{"formula": "Co", "sg": "P6_3/mmc", "case": "random distribution of interstitial boron, defect-to-lattice-site ratio 3.1:100, initial spin moments aligned parallel", "xc": "GGA-PBEsol", "typical distance from B to the nearest B [Å]": 4.65, "typical distance from B to the nearest Co [Å]": 1.87, "typical distance from Co to the nearest Co [Å]": 2.40}